Simulation summary

With r²SCAN, we obtain for orthorhombic intermetallic CaSn (Cmcm, no. 63) an electron-phonon coupling strength of 0.29, a Σλ_ν/λ for the three lowest phonon branches (ν = 1–3) of 39 %, a superconducting transition temperature of 0.00 K, an anisotropic T_c of 0.00 K, a Sommerfeld constant γ including the electron-phonon factor (1 + λ) of 2.3 mJ/(K² mol of formula units) and a density of states at the Fermi level for both spins of 0.39 per eV per atom.